DFT (r2SCAN) gives monoclinic NaSmP4O12 (P2_1/c, No. 14) an avg. Bader charge (Na) of 0.91 e, an avg. Bader charge (Sm) of 2.40 e, an avg. Bader charge (P) of 3.88 e and an avg. Bader charge (O) of -1.57 e. DFT (r2SCAN) predicts that hexagonal SrAgAs (P6_3/mmc, No. 194) has a second-order elastic constant C11 of 131 GPa, a second-order elastic constant C12 of 47.3 GPa, a second-order elastic constant C13 of 24.9 GPa, a second-order elastic constant C33 of 71.8 GPa and a second-order elastic constant C44 of 29.4 GPa. DFT (r2SCAN) gives tetragonal Ti2RhPt9 (P4/mmm, No. 123) a DOS at EF of 0.90 per eV per atom. DFT (r2SCAN) gives rhombohedral Pd12Cu6Se (R-3, No. 148) a ΔHf of -0.06 eV atom⁻¹.